Crystal & Space group & Case & Functional & Minimum Ir–O interatomic distance in charge state +3 [Å] & Iridium displacement from the lattice site in the +3 charge state [Å] & Minimum Ir–O interatomic distance in charge state +2 [Å] & Iridium displacement from the lattice site in the +2 charge state [Å] & Minimum Ir–O interatomic distance in charge state +1 [Å] & Iridium displacement from the lattice site in the +1 charge state [Å] \\
\hline
O₃W & P2₁/c & Ir_W & hybrid DFT (HSE06) & 1.72 & 0.18 & 1.76 & 0.19 & 1.75 & 0.17 \\